B2GP-PLYP-D3(BJ)//ωB97X-D3(BJ) run on gas-phase dissociative ionization e⁻ + AlF3(NCMe) → AlF3⁺ + MeCN + 2 e⁻, NCMe: acetonitrile (remark: not checked against measurements) finished: reaction threshold energy from thermochemistry at 0 K = 15.75 eV
r2SCAN-D4//ωB97X-D3(BJ) run on gas-phase dissociative ionization e⁻ + Mo(O)MeCl → Mo(O)Me⁺ + Cl + 2 e⁻ (remark: not checked against measurements) finished: reaction threshold energy from thermochemistry at 0 K = 12.28 eV
B2GP-PLYP-D3(BJ)//ωB97X-D3(BJ) run on fragmentation of gaseous Mo(OH)3 into Mo(OH)2 and OH⁻ upon electron capture (remark: not checked against measurements) finished: reaction threshold energy from thermochemistry at 0 K = 2.73 eV
r2SCAN-D4//ωB97X-D3(BJ) run on the gas-phase dissociative electron attachment e⁻ + SiH2(SiMe3) → SiH2⁻ + SiMe3 (remark: not checked against measurements) finished: reaction threshold energy from thermochemistry at 0 K = 1.38 eV